Computed values

PBEsol gives MoCu$_2$Al (space group No. 216) (using the NiCu$_2$Al cell parameters) a D(E) averaged from about 0.2 eV below to about 0.2 eV above E$_F$ of 1.011 states/eV per atom, a mean Fermi velocity ⟨v$_F$⟩ of 2.243 10⁵ m/s and a near-E$_F$ spin polarization of 4.83 %.

PBEsol gives TiMnGa$_2$ (space group No. 65) a D(E) averaged from about 0.2 eV below to about 0.2 eV above E$_F$ of 0.652 states/eV per atom, a near-E$_F$ spin polarization of 4.18 % and a maximum local spin moment of 2.496 Bohr magnetons.